First-principles data

When the gas-phase reaction MoCl4(thf)2 → MoCl4(thf) + THF (thf: tetrahydrofuran) is calculated with ωB97M(2)//PBE0-D3(BJ) (remark: this method missed its lab check), the bond dissociation enthalpy (BDE) at 298 K is 79.0 kJ/mol.
We ran CCSD(T)//PBE0-D3(BJ) on the gas-phase reaction SiF3(NEt2) → SiF2(NEt2) + F and found that its bond dissociation enthalpy (BDE) at 298 K is 683.2 kJ/mol.
When the gas-phase reaction SiH3(NC4H8) → SiH3 + NC4H8 (NC4H8: pyrrolidino) is calculated with PBE0-D3(BJ) (remark: not checked against measurements), the bond dissociation enthalpy (BDE) at 298 K is 347.6 kJ/mol and the molar reaction entropy Δ_rS_m at 298 K and 1 bar is 164 J/(mol K).
When the gas-phase reaction WOCl4 → WOCl3 + Cl is calculated with PBE0-D3(BJ), the bond dissociation enthalpy (BDE) at 298 K is 286.5 kJ/mol and the molar reaction entropy Δ_rS_m at 298 K and 1 bar is 162 J/(mol K).
We ran ωB97M-V//PBE0-D3(BJ) on the gas-phase reaction Co(mmp)3 → Co(mmp)2 + mmp (mmp: 1-methoxy-2-methyl-2-propoxo) (remark: not checked against measurements; a ground state's spin is unsure) and found that its bond dissociation enthalpy (BDE) at 298 K is 177.1 kJ/mol, its Δ_rG (298 K, 1 bar) is 113 kJ/mol, its Δ_rG (500 K, 1 bar) is 68 kJ/mol and its Δ_rG (700 K, 1 bar) is 22 kJ/mol.
We ran r²SCAN-D4//PBE0-D3(BJ) on the gas-phase reaction W(CO)5(PF3) → W(CO)4(PF3) + CO (remark: this method missed its lab check) and found that its bond dissociation enthalpy (BDE) at 298 K is 204.4 kJ/mol.
We ran ωB97M-V//PBE0-D3(BJ) on the gas-phase reaction InCl2(NH2) → InCl(NH2) + Cl (remark: not checked against measurements) and found that its bond dissociation enthalpy (BDE) at 298 K is 380.3 kJ/mol, its Δ_rG (298 K, 1 bar) is 339 kJ/mol, its Δ_rG (500 K, 1 bar) is 310 kJ/mol and its Δ_rG (700 K, 1 bar) is 282 kJ/mol.
When the gas-phase reaction MoO(OtBu)4 → MoO(OtBu)3 + OtBu is calculated with ωB97M-V//PBE0-D3(BJ) (remark: not checked against measurements), the bond dissociation enthalpy (BDE) at 298 K is 233.4 kJ/mol, the Δ_rG (298 K, 1 bar) is 167 kJ/mol, the Δ_rG (500 K, 1 bar) is 121 kJ/mol and the Δ_rG (700 K, 1 bar) is 76 kJ/mol.